Within optB88-vdW//rev-vdW-DF2, CH3OH* → CH2OH* + H* on Ru(0001) at a TMM precoverage of 2.9 nm⁻² (1.02 nm² cell, tmm: trimethylenemethane) (remark: the same calculation in rev-vdW-DF2 missed its lab check on clean surfaces' barriers; it binds differently on the clean surface) is found to have a transition-state destabilisation relative to the clean surface, both energies referenced to the gas (positive = less stable) of 0.66 eV.